Simulation summary

compound & symmetry & case & method & V/N [Å³ per atom] \\
\hline
Hf2Mn3Ga & R-3m & +1% biaxial strain in the (0001) plane & PET-OMat-S (machine-learned potential) & 14.8 \\